DFT results

At the harmonic transition-state theory on RPBE//rev-vdW-DF2 level, the surface reaction MoCl5* + B* ⟶ MoCl4* + BCl* on the Mo(321) slab (remark: the barrier may be far too high, as the path may not begin at the reactant's lowest pose; further bonds break past the saddle) shows a log10 k_fwd (s⁻¹ per site, unit coverages) at 200 °C of 1.7, a log10 k_fwd (s⁻¹ per site, unit coverages) at 300 °C of 3.6, a log10 k_fwd (s⁻¹ per site, unit coverages) at 400 °C of 5.0 and a base-10 logarithm of the per-site reverse rate constant in s⁻¹ at 300 °C and unit coverages of -1.5.